Q: What does r2SCAN+U give for Cu3Cr4(PO4)6(010) [P-1, #2] (terminated by O over CrO2)?
A: The averaged surface energy E_surf is 0.90 J/m^2, the energy of occupied surface states above the valence band maximum is 0.41 eV and the mean surface stress (fxx + fyy)/2 (tension positive) is 0.6 N/m.

Q: What does r2SCAN give for the (100) surface of La4Co3MnO12 [P-1] (ending in half a plane of O over O and O and, on the other side, ending in half a plane of O over 2 O)?
A: The averaged surface energy E_surf is 1.52 J/m^2 and the mean surface stress (fxx + fyy)/2 (tension positive) is 0.8 N/m.

Q: What does r2SCAN give for the (021) face of HfZr2N (hafnium zirconium nitride) [Cmc2_1, #36] (terminated by half a layer of Zr over Zr and Zr and, on the other side, terminated by half a layer of Zr over Hf)?
A: The averaged surface energy E_surf is 2.23 J/m^2 and the mean surface stress (fxx + fyy)/2 (tension positive) is 2.1 N/m.

Q: What does r2SCAN give for the (20-1) surface of Ti5TaC5 [C2/m] (ending in Ti3C2 over Ti and, on the other side, ending in Ti over TaC3)?
A: The averaged surface energy E_surf is 2.05 J/m^2 and the mean surface stress (fxx + fyy)/2 (tension positive) is 3.6 N/m.

Task: estimate the r2SCAN result for the (101) face of MgPd4Au3 intermetallic [I4/mmm, #139] (terminated by half a layer of Au over Pd, Au, Pd and Au and, on the other side, terminated by half a layer of Au over Pd and Mg).
Answer: averaged surface energy E_surf 1.54 J/m^2 and mean surface stress (fxx + fyy)/2 (tension positive) 1.5 N/m

Q: What does r2SCAN give for the (001) face of NiPt5 intermetallic [P4/mmm, #123] (terminated by Pt over Pt, Pt and Ni and, on the other side, terminated by Pt over Pt and Ni)?
A: The averaged surface energy E_surf is 2.06 J/m^2 and the mean surface stress (fxx + fyy)/2 (tension positive) is 3.6 N/m.

Task: estimate the r2SCAN result for the (100) face of Pr9Ga4 intermetallic [I4/m, #87] (terminated by Pr over Pr and PrGa and, on the other side, terminated by Pr over PrGa).
Answer: averaged surface energy E_surf 0.95 J/m^2 and mean surface stress (fxx + fyy)/2 (tension positive) 0.9 N/m

Q: What does r2SCAN+rVV10 give for Cd2GeSiAs4(110) [I-4, #82] (terminated by As over CdSi and, on the other side, terminated by As over CdGe)?
A: The averaged surface energy E_surf is 0.74 J/m^2 and the mean surface stress (fxx + fyy)/2 (tension positive) is 0.9 N/m.

Task: estimate the r2SCAN result for barium gadolinium niobate double perovskite(110) [I4/m, #87] (terminated by O over 2 Ba and, on the other side, terminated by O over GdNbO2).
Answer: averaged surface energy E_surf 1.02 J/m^2, energy of occupied surface states above the valence band maximum 0.55 eV and mean surface stress (fxx + fyy)/2 (tension positive) 1.2 N/m

Q: What does r2SCAN give for Ba4Y2Cu5FeO14(110) [Cmmm, #65] (terminated by half a layer of Ba over O, O and YCu and, on the other side, terminated by half a layer of Ba over CuO and O)?
A: The averaged surface energy E_surf is 1.13 J/m^2 and the mean surface stress (fxx + fyy)/2 (tension positive) is 1.7 N/m.

Q: What does r2SCAN give for bismuth ruthenate pyrochlore(111) (terminated by 3 O over O and, on the other side, terminated by 3 O over BiRu3)?
A: The averaged surface energy E_surf is 0.94 J/m^2 and the mean surface stress (fxx + fyy)/2 (tension positive) is 1.2 N/m.

Task: estimate the r2SCAN result for the (100) face of NiRh2Se4 (nickel rhodium selenide) [C2/m, #12] (terminated by 2 Se over Rh and, on the other side, terminated by Ni over 2 Se).
Answer: averaged surface energy E_surf 0.63 J/m^2 and mean surface stress (fxx + fyy)/2 (tension positive) 1.4 N/m

Task: estimate the r2SCAN result for the (021) face of SrMg9Ga3 intermetallic [C2/m, #12] (terminated by SrMg4 over Mg and, on the other side, terminated by Mg over Mg and MgGa3).
Answer: averaged surface energy E_surf 0.72 J/m^2 and mean surface stress (fxx + fyy)/2 (tension positive) 0.7 N/m

Task: estimate the r2SCAN result for the (101) face of HoPd2Ge2 (holmium palladium germanide) [I4/mmm, #139] (terminated by Ho over Pd and, on the other side, terminated by Pd over Ge).
Answer: averaged surface energy E_surf 1.33 J/m^2 and mean surface stress (fxx + fyy)/2 (tension positive) 0.9 N/m

Task: estimate the r2SCAN result for the (311) surface of TmIr2 [Fd-3m] (ending in Tm over 3 Ir and, on the other side, ending in Ir over Tm).
Answer: averaged surface energy E_surf 2.21 J/m^2 and mean surface stress (fxx + fyy)/2 (tension positive) 2.7 N/m

Q: What does r2SCAN give for the (0001) face of ZrCoSn intermetallic [P-62m, #189] (terminated by Co2Sn3 over Zr3Co and, on the other side, terminated by Zr3Co over Co2Sn3)?
A: The averaged surface energy E_surf is 1.89 J/m^2 and the mean surface stress (fxx + fyy)/2 (tension positive) is 0.9 N/m.

Q: What does r2SCAN give for the (100) face of Cu2HgIn2S5 (copper mercury indium sulfide) [Cm, #8] (terminated by half a layer of HgS over CuS and, on the other side, terminated by half a layer of HgS over In)?
A: The averaged surface energy E_surf is 0.58 J/m^2 and the mean surface stress (fxx + fyy)/2 (tension positive) is 0.6 N/m.

Task: estimate the r2SCAN result for the (001) face of Sm3OsO7 (samarium osmium oxide) [Cmcm, #63] (terminated by 2 O over SmOs and, on the other side, terminated by Sm2O3 over 2 O).
Answer: averaged surface energy E_surf 1.38 J/m^2, energy of occupied surface states above the valence band maximum 0.55 eV and mean surface stress (fxx + fyy)/2 (tension positive) 0.1 N/m

Task: estimate the r2SCAN+rVV10 result for the (021) face of CuTiSn2S5 (copper titanium tin sulfide) [Cmc2_1, #36] (terminated by S over Sn and, on the other side, terminated by S over S and S).
Answer: averaged surface energy E_surf 0.42 J/m^2 and mean surface stress (fxx + fyy)/2 (tension positive) 0.9 N/m

Q: What does r2SCAN give for the (001) face of La5Co2 intermetallic [C2/c, #15] (terminated by La over La and La and, on the other side, terminated by La over La and Co)?
A: The averaged surface energy E_surf is 0.86 J/m^2 and the mean surface stress (fxx + fyy)/2 (tension positive) is 1.0 N/m.

Task: estimate the r2SCAN result for the (011) surface of Sc5SeS4 [Immm] (ending in Sc over S, Sc, S, Sc, S, Sc and S and, on the other side, ending in Se over Sc).
Answer: averaged surface energy E_surf 0.81 J/m^2 and mean surface stress (fxx + fyy)/2 (tension positive) 1.3 N/m

Q: What does r2SCAN give for the (111) face of YCoC2 (yttrium cobalt carbide) [Amm2, #38] (terminated by C over C and Y and, on the other side, terminated by Co over Y)?
A: The averaged surface energy E_surf is 1.65 J/m^2 and the mean surface stress (fxx + fyy)/2 (tension positive) is 0.3 N/m.

Task: estimate the r2SCAN result for γ-MoNi3(010) (terminated by MoNi over 2 Ni and, on the other side, terminated by 2 Ni over MoNi).
Answer: averaged surface energy E_surf 2.93 J/m^2 and mean surface stress (fxx + fyy)/2 (tension positive) 2.6 N/m

Task: estimate the r2SCAN result for the (10-10) face of ZrRu6P4 (zirconium ruthenium phosphide) [P-6m2, #187] (terminated by Ru over 2 P and, on the other side, terminated by 2 Ru over P).
Answer: averaged surface energy E_surf 2.31 J/m^2 and mean surface stress (fxx + fyy)/2 (tension positive) 2.6 N/m

Task: estimate the r2SCAN result for the (10-11) face of LaIr3Si7 (lanthanum iridium silicide) [R-3c, #167] (terminated by Si over IrSi).
Answer: averaged surface energy E_surf 1.57 J/m^2 and mean surface stress (fxx + fyy)/2 (tension positive) 1.1 N/m

Task: estimate the r2SCAN+rVV10 result for SiP2Se6(0001) [R3, #146] (terminated by 3 Se over P).
Answer: averaged surface energy E_surf 0.15 J/m^2, cleavage energy Ecl 18.3 meV Å⁻² and mean surface stress (fxx + fyy)/2 (tension positive) -0.1 N/m

Q: What does r2SCAN give for the (01-18) face of GaAlP2 (gallium aluminum phosphide) [R3m, #160] (terminated by GaAlP2 over GaAlP2)?
A: The averaged surface energy E_surf is 0.98 J/m^2, the depth of empty surface states below the conduction band minimum is 0.44 eV and the mean surface stress (fxx + fyy)/2 (tension positive) is 0.6 N/m.

Q: What does r2SCAN+U give for the (100) face of NiMn4O8 (nickel manganese oxide) [C2/m, #12] (terminated by 2 O over Mn and, on the other side, terminated by O over NiMn2O2)?
A: The averaged surface energy E_surf is 0.83 J/m^2, the energy of occupied surface states above the valence band maximum is 0.57 eV and the mean surface stress (fxx + fyy)/2 (tension positive) is 0.7 N/m.

Task: estimate the r2SCAN+rVV10 result for the (0001) face of CaAgBi intermetallic [P6_3mc, #186] (terminated by half a layer of Ca over Ag and, on the other side, terminated by half a layer of Ca over Bi).
Answer: averaged surface energy E_surf 0.95 J/m^2 and mean surface stress (fxx + fyy)/2 (tension positive) 0.0 N/m

Task: estimate the r2SCAN result for the (10-10) surface of CaYPd4In2 [P-6m2] (ending in half a plane of In over CaPd2 and, on the other side, ending in half a plane of In over YPd2).
Answer: averaged surface energy E_surf 1.23 J/m^2 and mean surface stress (fxx + fyy)/2 (tension positive) 1.2 N/m

Task: estimate the r2SCAN result for the (10-11) face of BaPt5 intermetallic [P6/mmm, #191] (terminated by half a layer of Pt over Pt and Pt and, on the other side, terminated by half a layer of Pt over BaPt2).
Answer: averaged surface energy E_surf 1.62 J/m^2 and mean surface stress (fxx + fyy)/2 (tension positive) 1.7 N/m

Task: estimate the r2SCAN result for the (11-21) face of Sc3Ni2Zn3 intermetallic [P-62m, #189] (terminated by 2 Ni over 2 Sc and, on the other side, terminated by Zn over Sc).
Answer: averaged surface energy E_surf 1.36 J/m^2 and mean surface stress (fxx + fyy)/2 (tension positive) 0.9 N/m